Simulation summary

r²SCAN+U run on orthorhombic PuRb2CsCl5 [#71] finished: other spins edge below the valence band top = 5.05 eV, other spins edge above the conduction band bottom = 0.11 eV
r²SCAN+U run on monoclinic FeSr2F6 [#14] finished: other spins edge below the valence band top = 1.53 eV, other spins edge above the conduction band bottom = 0.26 eV
r²SCAN+U run on tetragonal PuHg2F8 [#82] finished: other spins edge below the valence band top = 0.45 eV, other spins edge above the conduction band bottom = 0.39 eV
r²SCAN+U run on monoclinic URbF5 [#14] finished: other spins edge below the valence band top = 3.31 eV, other spins edge above the conduction band bottom = 0.93 eV
r²SCAN+U+rVV10 run on Mo3N2Cl11 [Pca21] finished: other spins edge below the valence band top = 0.56 eV, other spins edge above the conduction band bottom = 0.55 eV
r²SCAN+rVV10 run on rhombohedral UIBrF [#160] finished: other spins edge below the valence band top = 2.20 eV, other spins edge above the conduction band bottom = 0.65 eV
DFT (r2SCAN) run on K4Eu2UGe4O16 [P-1] finished: other spins edge below the valence band top = 0.49 eV, other spins edge above the conduction band bottom = 1.24 eV
r²SCAN+U run on monoclinic MnBi12O20 [#5] finished: other spins edge below the valence band top = 0.91 eV, other spins edge above the conduction band bottom = 0.62 eV
r²SCAN+U run on K9Fe2O7 [P213] finished: other spins edge below the valence band top = 0.26 eV, other spins edge above the conduction band bottom = 0.37 eV
r²SCAN+U run on Cs2CeNp3O12 [R-3m] finished: other spins edge below the valence band top = 0.02 eV, other spins edge above the conduction band bottom = 0.01 eV
r²SCAN+U run on tetragonal Mo2PaSrO8 [#82] finished: other spins edge below the valence band top = 2.26 eV, other spins edge above the conduction band bottom = 0.33 eV
r²SCAN+U+rVV10 run on triclinic CrO5P [#2] finished: other spins edge below the valence band top = 0.54 eV, other spins edge above the conduction band bottom = 1.58 eV
r²SCAN+rVV10 run on monoclinic URaBr6 [#9] finished: other spins edge below the valence band top = 1.34 eV, other spins edge above the conduction band bottom = 0.91 eV
r²SCAN+U run on rhombohedral Ni2CrTi3P6O24 [#146] finished: other spins edge below the valence band top = 2.00 eV, other spins edge above the conduction band bottom = 0.19 eV
r²SCAN+U+rVV10 run on triclinic NiP2F12 [#2] finished: other spins edge below the valence band top = 0.14 eV, other spins edge above the conduction band bottom = 2.11 eV
r²SCAN+rVV10 run on rhombohedral NpBr2F [#160] finished: other spins edge below the valence band top = 1.91 eV, other spins edge above the conduction band bottom = 0.74 eV
r²SCAN+U run on triclinic V2Lu2O7 [#1] finished: other spins edge below the valence band top = 2.58 eV, other spins edge above the conduction band bottom = 0.69 eV
r²SCAN+rVV10 run on K3Y3PuS8 [R-3m] finished: other spins edge below the valence band top = 0.50 eV, other spins edge above the conduction band bottom = 1.15 eV
r²SCAN+U+rVV10 run on Na6Mn3Br14 [P3] finished: other spins edge below the valence band top = 0.18 eV, other spins edge above the conduction band bottom = 2.27 eV
r²SCAN+rVV10 run on rhombohedral MnGe6Se8 [#148] finished: other spins edge below the valence band top = 0.09 eV, other spins edge above the conduction band bottom = 0.95 eV
r²SCAN+U run on trigonal Pu2InBr6 [#162] finished: other spins edge below the valence band top = 2.18 eV, other spins edge above the conduction band bottom = 1.48 eV
r²SCAN+U run on tetragonal PuBa2TlF8 [#119] finished: other spins edge below the valence band top = 2.21 eV, other spins edge above the conduction band bottom = 0.99 eV
r²SCAN+U run on monoclinic CoCrP2O8 [#11] finished: other spins edge below the valence band top = 0.80 eV, other spins edge above the conduction band bottom = 3.33 eV
r²SCAN+rVV10 run on C20H22CuO4 [P-1] finished: other spins edge below the valence band top = 0.09 eV, other spins edge above the conduction band bottom = 0.38 eV